Simulation summary

We ran LAK on r2SCAN geometries on an In atom (bonded to 5 O and 1 H; to 6 O without the defect; 1.97 Å from the defect) at an O vacancy holding one H (charge -1; as H on metal; the missing O was bonded to 4 In; nearest metals Ga at 1.7 Å, In at 1.7 Å, In at 1.8 Å, In at 3.2 Å and Zn at 3.6 Å) in amorphous oxide with a metal composition of In:Ga:Zn = 4:1:1 (remark: such values missed their lab check, which had only other elements; a learned potential made the glass; it may ionize in a larger cell; metals trap two of the electrons, and in HSE06 such forms are almost never as stable as charge +1) and found that its quadrupole coupling C_Q of ¹¹⁵In is -185 MHz.
When an In atom (bonded to 6 O; 3.88 Å from the defect) at an O vacancy holding two H (charge +2; as one H on metal and a hydroxyl; the missing O was bonded to 1 Ga and 3 Zn; nearest metals Zn at 1.8 Å, Zn at 1.9 Å, Zn at 2.7 Å, Ga at 3.1 Å and In at 3.4 Å) in am-InGaZnO4 is calculated with r2SCAN (remark: such values missed their lab check, which had only other elements; a learned potential made the glass; the sign means little, as η is near 1), the quadrupole coupling C_Q of ¹¹⁵In is 158 MHz and the field-gradient asymmetry η is 0.97.
When an In atom (bonded to 5 O at 2.07 to 2.48 Å) in amorphous oxide with a metal composition of In:Ga:Zn = 2:1:1 (quenched sample no. 6, free of defects) is calculated with r2SCAN with semicore states (remark: such values missed their lab check, which had only other elements; a learned potential made the glass; the sign means little, as η is near 1), the quadrupole coupling C_Q of ¹¹⁵In is 248 MHz.
When an In atom (bonded to 5 O at 2.10 to 2.19 Å) in amorphous oxide with a metal composition of In:Ga:Zn = 10:1:1 (quenched sample no. 1, free of defects) is calculated with r2SCAN (remark: such values missed their lab check, which had only other elements; a learned potential made the glass), the quadrupole coupling C_Q of ¹¹⁵In is 193 MHz and the field-gradient asymmetry η is 0.59.